Calculated properties

* O-vacancy defect near the interface of an amorphous ZrO2 film on amorphous Al2O3, interface 1, depth 2.0 Å into a-ZrO2, 3 zirconium neighbors: r2SCAN (remark: one site in one model; the glass itself may hold the carrier; the defect moves or rebonds away from this site; not converged with the cell's size; a lower structure may be missing; the same calculation in HSE06 missed its lab check) E(+2/0) − EV, with EV of amorphous ZrO2 3.51 eV
* V_O with added N near the a-ZrO2/a-SiO2 interface, d_int = 0.3 Å (in a-ZrO2, from interface #1): HISS (remark: one site in one model; a metastable level in HSE06; the same calculation in HSE06 missed its lab check) E(+1/0) − EV, with EV of amorphous ZrO2 2.20 eV, E(0/-1) − EV, with EV of amorphous ZrO2 2.35 eV